Calculations on WPt₆In (P4/mmm, #123) with SG4 yield a DOS within ~0.4 eV of E_F of 0.654 states/eV per atom.
Calculations on the (110) face of Sr₂AgZn (P4/mmm, #123) (d_slab = 10.9 Å) with DFT-LDA yield a specific surface energy of 0.83 J/m^2.
Calculations on In3AlPAs3 (Pmm2) with PET-OMat-S (machine-learned potential) yield a volume of 27.1 Å³ per atom.
Calculations on an ultrathin sheet of CuAsO₂ (P1̄, #2) (number of layers: 2) with rVV10 yield a reciprocal of the direction-averaged inverse hole effective mass of 0.941 m0.
Calculations on the (10-11) surface of Ca2SF2 (P-3m1) (9.0 Å film) with SG4 yield a valence band maximum below the vacuum level of 2.17 eV.
Calculations on HfSnPt₂Se₈ (C2/m, #12) with HSE06 hybrid DFT yield a DOS within ~0.4 eV of E_F of 0.127 states/eV per atom.
Calculations on NaSrLaF₆ (P3, #143) with DFT (PBEsol) yield an enthalpy of formation of -3.79 eV per atom.
With MACE-MPA-0 (machine-learned potential), we obtain for cobalt at the rhodium position (CoRh) (5-fold site) in HfRh₆Si₄ (P6̄m2, #187) (1 out of 18) a substitutional energy of 0.74 eV.